Simulation summary

r2SCAN predicts that BaPd2Ga in P63/mmc, #194 has an electronic density of states at the Fermi level N(EF) of 0.47 per eV per atom.
r2SCAN predicts that Fe3InGe2 in P6/mmm, #191 has an electronic density of states at the Fermi level N(EF) of 0.35 per eV per atom.
r²SCAN+U predicts that AgMnF5 in C2/c has an electronic density of states at the Fermi level N(EF) of 0.19 per eV per atom.
r2SCAN predicts that La2ZrPd9 in P4/mmm, #123 has an electronic density of states at the Fermi level N(EF) of 0.22 per eV per atom.
r2SCAN gives YRhAs in P21/m an electronic density of states at the Fermi level N(EF) of 0.59 per eV per atom.
r2SCAN gives Nb2RhCu in P4/mmm, #123 an electronic density of states at the Fermi level N(EF) of 0.71 per eV per atom.
r2SCAN gives Mg17RhAl11 in Cm, #8 an electronic density of states at the Fermi level N(EF) of 0.33 per eV per atom.
r2SCAN predicts that HfMn8Al3 in P3m1, #156 has an electronic density of states at the Fermi level N(EF) of 0.69 per eV per atom.
r2SCAN predicts that Sc8IrAg2 in C2/m, #12 has an electronic density of states at the Fermi level N(EF) of 0.44 per eV per atom.
r2SCAN predicts that Co2Ni2Pt7 in P-1, #2 has an electronic density of states at the Fermi level N(EF) of 0.79 per eV per atom.
r2SCAN predicts that Hf3Se in I-4 has an electronic density of states at the Fermi level N(EF) of 0.61 per eV per atom.
r2SCAN predicts that Ca8PdIn2 in C2/m, #12 has an electronic density of states at the Fermi level N(EF) of 0.76 per eV per atom.